Simulation summary

formula; symmetry; theory; remark; result
Co3Fe; Imma, orthorhombic; DFT-r2SCAN; metallic, and in good metals electrons carry most of the heat; "K/G 1.83; longitudinal acoustic velocity 6.37 km/s; sound velocity v_T (shear mode) 3.58 km/s; average speed of sound 3.99 km/s; Debye temperature 531 K; κ_ph,min 1.5 W/m-K"
Bi2F5O3RbSe; P2_1/c, monoclinic; DFT-r2SCAN; -; "principal component of the electric field gradient at the rubidium site -2.84 ×10²¹ V/m²; EFG asymmetry (Rb) 0.48; size of the Rb NMR quadrupolar coupling C_Q 9.18 MHz; highest-frequency Rb NQR line 4.76 MHz; principal component of the electric field gradient at the selenium site -36.1 ×10²¹ V/m²; EFG asymmetry (Se) 0.07"